otherwise hydrogen-terminated Si(001) 2x1 surface, reaction GeH3* + H* → GeH2* + H2(g) (elimination from an adsorbed fragment; the group's H leaves with the other site's H) at neighbouring atoms of two dimers in one row (Si-GeH3 and Si-H), 2.36 nm² simulation cell by transition-state theory on ωB97M-V//r2SCAN+rVV10 (remark: not checked against measurements) => decadic logarithm of the kinetic constant for passing over the barrier, k in s⁻¹, at 400 °C -9.8, decadic logarithm of the kinetic constant for passing over the barrier, k in s⁻¹, at 600 °C -4.5, decadic logarithm of the kinetic constant for passing over the barrier, k in s⁻¹, at 800 °C -1.2, decadic logarithm of the kinetic constant for passing over the barrier, k in s⁻¹, at 1000 °C 1.1
α-cristobalite SiO2(101) with 4.9 single Si-OH groups per nm², reaction O-Zr(NMe2)3* + H2O + H2O → O-Zr(NMe2)2(OH)* + HNMe2 + H2O (co-reactant's ligand exchange; following O-H* + Zr(NMe2)4 → O-Zr(NMe2)3* + HNMe2; the grafted Zr is bonded to one O and one OH of the surface), 1.63 nm² simulation cell by transition-state theory on HSE06-D3(BJ)//r2SCAN+rVV10 (remark: r2SCAN+rVV10 missed its lab check on barriers; a barrierless path may exist; the products lie above the transition state) => log10(k/s⁻¹) from the adsorbed state at 100 °C 10.6, log10(k/s⁻¹) from the adsorbed state at 200 °C 10.9, log10(k/s⁻¹) from the adsorbed state at 300 °C 11.2, log10(k/s⁻¹) from the adsorbed state at 400 °C 11.3
Cl/Si(001)-(2×1), reaction SiCl2(g) + Cl* → SiCl3* (insertion in a surface bond) at a surface Ge atom next to Ge, 2.36 nm² simulation cell by transition-state theory on ωB97M-V//r2SCAN+rVV10 (remark: not checked against measurements) => log10(k/s⁻¹) from the adsorbed state at 800 °C 10.0
Mo(110) with a terrace O coverage of 8.0 nm⁻², etch step *MoO + *O → MoO2(g) (the Mo is an adatom, and takes O from the terrace), in-plane supercell area: 1.12 nm2 by transition-state theory on r2SCAN+rVV10 (remark: not checked against measurements; the products lie above the transition state) => log10 of the rate constant for crossing the barrier from the initial state, in s⁻¹, at 25 °C 4.2, log10 of the rate constant for crossing the barrier from the initial state, in s⁻¹, at 250 °C 8.2, log10 of the rate constant for crossing the barrier from the initial state, in s⁻¹, at 600 °C 10.3
Ge(100)-(2×1):Br with one Br per dimer atom, etch step (*Ge)GeBr3 → *GeBr + GeBr2(g) (GeBr2 leaving; once the site has reacted with 2 Br2), lateral cell size: 1.28 nm² by transition-state theory on rev-vdW-DF2//r2SCAN+rVV10 (remark: r2SCAN+rVV10 missed its lab check on barriers; includes the strain of a crowded layer) => lg(k/s⁻¹) for surmounting the energy barrier at 25 °C 9.8, lg(k/s⁻¹) for surmounting the energy barrier at 250 °C 11.1, lg(k/s⁻¹) for surmounting the energy barrier at 600 °C 11.8
β-Si3N4(0001) terminated with 6.0 NH2 and 6.0 NH groups per nm², reaction N-H* + Hf(NMe2)4 → N-Hf(NMe2)3* + HNMe2 (first ligand exchange), 1.50 nm² simulation cell by transition-state theory on HSE06-D3(BJ)//r2SCAN+rVV10 (remark: r2SCAN+rVV10 missed its lab check on barriers) => log10(k/s⁻¹) from the adsorbed state at 100 °C 3.9, log10(k/s⁻¹) from the adsorbed state at 200 °C 5.8, log10(k/s⁻¹) from the adsorbed state at 300 °C 7.0, log10(k/s⁻¹) from the adsorbed state at 400 °C 7.8
hydroxylated (0001) surface of α-Al2O3 with a bridging OH density of 15.3 nm⁻², reaction O-H* + AlH3(NEtMe2) → O-AlH2(NEtMe2)* + H2 (first ligand exchange), 1.37 nm² simulation cell by transition-state theory on ωB97M-V//r2SCAN+rVV10 (remark: r2SCAN+rVV10 missed its lab check on barriers) => log10(k/s⁻¹) from the adsorbed state at 100 °C 2.6, log10(k/s⁻¹) from the adsorbed state at 200 °C 4.7, log10(k/s⁻¹) from the adsorbed state at 300 °C 6.1, log10(k/s⁻¹) from the adsorbed state at 400 °C 7.1